amorphous 65.5In2O3-16.4Ga2O3-18.2ZnO (mol%) was studied in r²SCAN+rVV10 (remark: a learned potential made the glass; this method failed its lab check; its conductivities tend to be low), where its Allen-Feldman thermal conductivity (100 K) equals 0.452 W/(m K), its Allen-Feldman thermal conductivity (150 K) equals 0.586 W/(m K), its Allen-Feldman thermal conductivity (200 K) equals 0.677 W/(m K), its Allen-Feldman thermal conductivity (250 K) equals 0.739 W/(m K), its Allen-Feldman thermal conductivity (400 K) equals 0.832 W/(m K) and its Allen-Feldman thermal conductivity (500 K) equals 0.860 W/(m K). amorphous Si73Y11Al10Mg6 oxynitride with 20% N was studied in r²SCAN+rVV10 (remark: a learned potential made the glass; this method failed its lab check; its conductivities tend to be low), where its Allen-Feldman thermal conductivity (600 K) equals 1.20 W/(m K). amorphous Ti51Bi40Nb9 oxide was studied in r²SCAN+rVV10 (remark: a learned potential made the glass; this method failed its lab check; its conductivities tend to be low), where its Allen-Feldman thermal conductivity (100 K) equals 0.362 W/(m K), its Allen-Feldman thermal conductivity (150 K) equals 0.522 W/(m K), its Allen-Feldman thermal conductivity (200 K) equals 0.641 W/(m K), its Allen-Feldman thermal conductivity (250 K) equals 0.726 W/(m K), its Allen-Feldman thermal conductivity (400 K) equals 0.862 W/(m K) and its Allen-Feldman thermal conductivity (500 K) equals 0.904 W/(m K). amorphous 51.4HfO2-21.5La2O3-17.4Al2O3-9.7BaO (mol%) was studied in r²SCAN+rVV10 (remark: a learned potential made the glass; this method failed its lab check; its conductivities tend to be low), where its Allen-Feldman thermal conductivity (600 K) equals 0.837 W/(m K). amorphous 37Y2O3-63HfO2 (mol%) was studied in r²SCAN+rVV10 (remark: a learned potential made the glass; this method failed its lab check; its conductivities tend to be low), where its Allen-Feldman thermal conductivity (100 K) equals 0.435 W/(m K), its Allen-Feldman thermal conductivity (150 K) equals 0.597 W/(m K), its Allen-Feldman thermal conductivity (200 K) equals 0.712 W/(m K), its Allen-Feldman thermal conductivity (250 K) equals 0.790 W/(m K), its Allen-Feldman thermal conductivity (400 K) equals 0.909 W/(m K) and its Allen-Feldman thermal conductivity (500 K) equals 0.944 W/(m K). amorphous H48Si30N22 at 2.353 g/cm³ was studied in r²SCAN+rVV10 (remark: a learned potential made the glass; the glass is under strong stress; this method failed its lab check; its conductivities tend to be low), where its Allen-Feldman thermal conductivity (600 K) equals 1.16 W/(m K). amorphous Hf45Si28Mg18Ti9 oxide was studied in r²SCAN+rVV10 (remark: a learned potential made the glass; this method failed its lab check; its conductivities tend to be low), where its Allen-Feldman thermal conductivity (100 K) equals 0.370 W/(m K), its Allen-Feldman thermal conductivity (150 K) equals 0.517 W/(m K), its Allen-Feldman thermal conductivity (200 K) equals 0.627 W/(m K), its Allen-Feldman thermal conductivity (250 K) equals 0.706 W/(m K), its Allen-Feldman thermal conductivity (400 K) equals 0.841 W/(m K) and its Allen-Feldman thermal conductivity (500 K) equals 0.886 W/(m K). Within r²SCAN+rVV10, a-Si85H8C7 (2.114 g/cm3) (remark: a learned potential made the glass; this method failed its lab check; its conductivities tend to be low) is found to have a Allen-Feldman thermal conductivity (600 K) of 0.687 W/(m K). a-Hf0.4Si0.34Al0.26O0.748N0.748 was studied in r²SCAN+rVV10 (remark: a learned potential made the glass; this method failed its lab check; its conductivities tend to be low), where its Allen-Feldman thermal conductivity (100 K) equals 0.321 W/(m K), its Allen-Feldman thermal conductivity (150 K) equals 0.474 W/(m K), its Allen-Feldman thermal conductivity (200 K) equals 0.597 W/(m K), its Allen-Feldman thermal conductivity (250 K) equals 0.691 W/(m K), its Allen-Feldman thermal conductivity (400 K) equals 0.859 W/(m K) and its Allen-Feldman thermal conductivity (500 K) equals 0.917 W/(m K). Within r²SCAN+rVV10, a-Si41Ge17Te42 (remark: a learned potential made the glass; this method failed its lab check; its conductivities tend to be low) is found to have a Allen-Feldman thermal conductivity (100 K) of 0.140 W/(m K), a Allen-Feldman thermal conductivity (150 K) of 0.151 W/(m K), a Allen-Feldman thermal conductivity (200 K) of 0.157 W/(m K), a Allen-Feldman thermal conductivity (250 K) of 0.160 W/(m K), a Allen-Feldman thermal conductivity (400 K) of 0.164 W/(m K) and a Allen-Feldman thermal conductivity (500 K) of 0.164 W/(m K). a-Sb27Ge5Te56S12 was studied in r²SCAN+rVV10 (remark: a learned potential made the glass; this method failed its lab check; its conductivities tend to be low), where its Allen-Feldman thermal conductivity (600 K) equals 0.151 W/(m K). Within r²SCAN+rVV10, amorphous 60.2Ta2O5-25Al2O3-14.8TiO2 (mol%) (remark: a learned potential made the glass; this method failed its lab check; its conductivities tend to be low) is found to have a Allen-Feldman thermal conductivity (600 K) of 0.876 W/(m K). Within r²SCAN+rVV10, a-Sb40P9Se51 (remark: a learned potential made the glass; this method failed its lab check; its conductivities tend to be low) is found to have a Allen-Feldman thermal conductivity (100 K) of 0.157 W/(m K), a Allen-Feldman thermal conductivity (150 K) of 0.167 W/(m K), a Allen-Feldman thermal conductivity (200 K) of 0.172 W/(m K), a Allen-Feldman thermal conductivity (250 K) of 0.174 W/(m K), a Allen-Feldman thermal conductivity (400 K) of 0.176 W/(m K) and a Allen-Feldman thermal conductivity (500 K) of 0.177 W/(m K). amorphous Al39Hf25Sr21Y15 oxide was studied in r²SCAN+rVV10 (remark: a learned potential made the glass; this method failed its lab check; its conductivities tend to be low), where its Allen-Feldman thermal conductivity (100 K) equals 0.386 W/(m K), its Allen-Feldman thermal conductivity (150 K) equals 0.530 W/(m K), its Allen-Feldman thermal conductivity (200 K) equals 0.635 W/(m K), its Allen-Feldman thermal conductivity (250 K) equals 0.711 W/(m K), its Allen-Feldman thermal conductivity (400 K) equals 0.836 W/(m K) and its Allen-Feldman thermal conductivity (500 K) equals 0.876 W/(m K). amorphous 32ZrO2-17SiO2-51TeO2 (mol%) was studied in r²SCAN+rVV10 (remark: a learned potential made the glass; this method failed its lab check; its conductivities tend to be low), where its Allen-Feldman thermal conductivity (100 K) equals 0.329 W/(m K), its Allen-Feldman thermal conductivity (150 K) equals 0.434 W/(m K), its Allen-Feldman thermal conductivity (200 K) equals 0.506 W/(m K), its Allen-Feldman thermal conductivity (250 K) equals 0.557 W/(m K), its Allen-Feldman thermal conductivity (400 K) equals 0.640 W/(m K) and its Allen-Feldman thermal conductivity (500 K) equals 0.667 W/(m K). Within r²SCAN+rVV10, a-Ge32Sb32Se36 (remark: a learned potential made the glass; this method failed its lab check; its conductivities tend to be low) is found to have a Allen-Feldman thermal conductivity (600 K) of 0.174 W/(m K). a-Ge23Sb23Se29Te25 was studied in r²SCAN+rVV10 (remark: a learned potential made the glass; this method failed its lab check; its conductivities tend to be low), where its Allen-Feldman thermal conductivity (600 K) equals 0.154 W/(m K). Within r²SCAN+rVV10, a-As11Sb10Se79 (remark: a learned potential made the glass; this method failed its lab check; its conductivities tend to be low) is found to have a Allen-Feldman thermal conductivity (100 K) of 0.125 W/(m K), a Allen-Feldman thermal conductivity (150 K) of 0.131 W/(m K), a Allen-Feldman thermal conductivity (200 K) of 0.134 W/(m K), a Allen-Feldman thermal conductivity (250 K) of 0.135 W/(m K), a Allen-Feldman thermal conductivity (400 K) of 0.136 W/(m K) and a Allen-Feldman thermal conductivity (500 K) of 0.136 W/(m K). Within r²SCAN+rVV10, amorphous 61.1SnO2-14.6In2O3-12.5Ga2O3-11.8Al2O3 (mol%) (remark: a learned potential made the glass; this method failed its lab check; its conductivities tend to be low) is found to have a Allen-Feldman thermal conductivity (600 K) of 0.912 W/(m K). Within r²SCAN+rVV10, a-As26Se46Te28 (remark: a learned potential made the glass; this method failed its lab check; its conductivities tend to be low) is found to have a Allen-Feldman thermal conductivity (100 K) of 0.131 W/(m K), a Allen-Feldman thermal conductivity (150 K) of 0.137 W/(m K), a Allen-Feldman thermal conductivity (200 K) of 0.139 W/(m K), a Allen-Feldman thermal conductivity (250 K) of 0.140 W/(m K), a Allen-Feldman thermal conductivity (400 K) of 0.141 W/(m K) and a Allen-Feldman thermal conductivity (500 K) of 0.142 W/(m K). a-Si0.63Ca0.37O0.684N0.631 was studied in r²SCAN+rVV10 (remark: a learned potential made the glass; this method failed its lab check; its conductivities tend to be low), where its Allen-Feldman thermal conductivity (100 K) equals 0.447 W/(m K), its Allen-Feldman thermal conductivity (150 K) equals 0.637 W/(m K), its Allen-Feldman thermal conductivity (200 K) equals 0.767 W/(m K), its Allen-Feldman thermal conductivity (250 K) equals 0.859 W/(m K), its Allen-Feldman thermal conductivity (400 K) equals 1.01 W/(m K) and its Allen-Feldman thermal conductivity (500 K) equals 1.07 W/(m K). amorphous 60TiO2-28ZrO2-12MgO (mol%) was studied in r²SCAN+rVV10 (remark: a learned potential made the glass; this method failed its lab check; its conductivities tend to be low), where its Allen-Feldman thermal conductivity (600 K) equals 1.36 W/(m K). Within r²SCAN+rVV10, amorphous 62.2ZnO-26.7SiO2-6.7In2O3-4.4Ga2O3 (mol%) (remark: a learned potential made the glass; this method failed its lab check; its conductivities tend to be low) is found to have a Allen-Feldman thermal conductivity (600 K) of 0.746 W/(m K). amorphous 42.9Ta2O5-45.7ZrO2-11.4SiO2 (mol%) was studied in r²SCAN+rVV10 (remark: a learned potential made the glass; this method failed its lab check; its conductivities tend to be low), where its Allen-Feldman thermal conductivity (100 K) equals 0.368 W/(m K), its Allen-Feldman thermal conductivity (150 K) equals 0.502 W/(m K), its Allen-Feldman thermal conductivity (200 K) equals 0.599 W/(m K), its Allen-Feldman thermal conductivity (250 K) equals 0.670 W/(m K), its Allen-Feldman thermal conductivity (400 K) equals 0.792 W/(m K) and its Allen-Feldman thermal conductivity (500 K) equals 0.832 W/(m K).